VMo$_2$C$_3$ (No. 187), lattice fixed to that of TaMo$_2$C$_3$; DFT-PBE; density of states within about 0.4 eV of the Fermi level 0.466 states/eV per atom; spin polarisation near the Fermi level -9.59 %; largest spin moment on one atom 0.504 μB
HfGeO4 (Cmmm); DFT-PBE; mean electron effective mass 0.32 m_e
Al$_5$GaN$_6$ (No. 123); DFT-r2SCAN; density 4.741 g/cm³; mean distance to the nearest neighbour 2.011 Å; lattice constant a 2.876 Å; lattice constant c 12.22 Å; mean distance from the Ga site to its 6 nearest neighbours 2.057 Å
barium ferromolybdate (No. 123); DFT-PBEsol; formation energy -2.35 eV/atom